Computed values

monoclinic ZrO2 (P21/c), interstitial H, charge +1, C1 symmetry by DFT-r2SCAN -> H–O bond length at the defect 0.978 Å, H···A distance (A = nearest acceptor faced by the defect H, here O) 1.952 Å, total spin magnetic moment 0 μB
monoclinic HfO2 (P21/c), Sc on Hf's site next to interstitial H, charge 0, C1 symmetry by DFT-r2SCAN -> H–O bond length at the defect 0.985 Å, H···A distance (A = nearest acceptor faced by the defect H, here O) 1.812 Å, total spin magnetic moment 0 μB
InGaZnO4 (P2/m), hydrogen in an interstitial position, row-ordered Ga/Zn, charge state +1, C1 symmetry (close to Cs) by RPBE at r²SCAN's lattice -> H–O bond length at the defect 0.977 Å, H···A distance (A = nearest acceptor faced by the defect H, here O) 2.078 Å